First-principles data

P_O in α-Al2O3 was studied in DD-RSH-CAM (remark: the host's gap may be too wide; this method missed its lab check), where its transition level (+5/+4) above Ev equals 3.43 eV, its transition level (+5/+4) below Ec equals 6.55 eV, its transition level (+4/+3) above Ev equals 4.17 eV, its transition level (+4/+3) below Ec equals 5.81 eV, its transition level (+3/+1) above Ev equals 4.91 eV and its transition level (+3/+1) below Ec equals 5.07 eV. gaseous AlMe3(NMe3) (name: trimethyl(trimethylamine)aluminium) was studied in ωB97X-D3(BJ), where its ZPVE equals 6.307 eV.